Calculated properties

Task: estimate the WC result for NiFeSr2O6 (Fm-3m) (remark: doubtful).
Answer: spin polarisation of the electronic states near the Fermi level -40.06 %

Q: What does HSE give for Al substituting for In in U2Ni2In (P4/mbm) (1 in 6) (remark: doubtful: the average over energy may be far from the value at the Fermi level itself, and can even change the other way)?
A: The spin polarisation of the electronic states near the Fermi level is -0.78 %.

Q: What does GGA-PBEsol give for the (001) CrEuO3 surface (Pnma) (8.0 Å thick film) (remark: not the ground state)?
A: The spin polarisation of the electronic states near the Fermi level is 100 % and the largest single-site spin moment (m_max) is 6.379 μB.

Q: What does GGA-PBEsol give for silver incorporated on the palladium sublattice in Ni2PdSc (P4/mmm) (1/8 substitution) (remark: doubtful: the average over energy may be far from the value at the Fermi level itself, and can even change the other way)?
A: The spin polarisation of the electronic states near the Fermi level is -18.65 %.